Computed values

ordered SnS0.1Se0.1Te0.8 [C2/m] was studied in DFT (PBEsol), where its theoretical electronic band gap equals 0.0 eV.
C5FeO5 [C2/c] (+2% biaxial strain in the (001) plane) was studied in evGW0@r²SCAN, where its theoretical electronic band gap equals 6.8 eV.
Ti2CrCoPt2Al2 [F222] was studied in TM, where its theoretical electronic band gap equals 0.0 eV.
Al3GaBP5 [Cm] (+2% uniaxial strain along [001]) was studied in HSE06 hybrid DFT, where its theoretical electronic band gap equals 1.8 eV.